Computed values

NdAuSb2 (P4/nmm), (100) surface, 6.6 Å film | PET-OMat-S (machine-learned potential) | surface energy: 0.67 J m-2
α-TeVO4(001) (No. 14), 6.0 Å thin film | DFT (PBEsol) | surface energy: 0.51 J m-2
MgZn4S4Te(11-20) (No. 160), 7.9 Å thin film | DFT (PBEsol) | surface energy: 0.37 J m-2
TiMnSb (Pnma), (010) surface, 7.6 Å film | BLYP (remark: doubtful: it includes the strain energy of another functional's geometry) | surface energy: 0.95 J m-2
hexagonal U3O8(10-10), 5.9 Å thin film | LDA+U (remark: doubtful: it includes the strain energy of another functional's geometry) | surface energy: 1.00 J m-2
Ta2NbSi2(100) (No. 127), 13.4 Å thin film | PET-OMAD-S (machine-learned potential) | surface energy: 2.67 J m-2
TaMn2Ge(110) (No. 225), 10.4 Å thin film | hybrid DFT (HSE06) (remark: doubtful: it includes the strain energy of another functional's geometry) | surface energy: 1.33 J m-2
Ir5CoAl4 (P4/mmm), (110) surface, 4.2 Å film | HISS (remark: doubtful: it includes the strain energy of another functional's geometry) | surface energy: 2.77 J m-2
Ba2Mg2ScBi4 (C2/m), (001) surface, 21.6 Å film | DFT (PBEsol) | surface energy: 0.44 J m-2
Ta6Mo(10-10) (No. 148), 10.5 Å thin film | DFT (r2SCAN) | surface energy: 2.86 J m-2
ordered Hf0.5Ti0.5N(11-20) (No. 166), 4.6 Å thin film | DFT (r2SCAN) | surface energy: 3.07 J m-2
HfMoAs (P-62m), (10-10) surface, 12.2 Å film | DFT (r2SCAN) | surface energy: 2.12 J m-2